Calculated properties

formula & symmetry & theory & result \\
\hline
intermetallic LaYAuZn & No. 99 & r2SCAN & volume 24.6 Å³ per atom \\
beryllium tin antimonide (BeSnSb2) & No. 122 & PET-OMAD-S (machine-learned potential) & energy of formation 0.03 eV per atom \\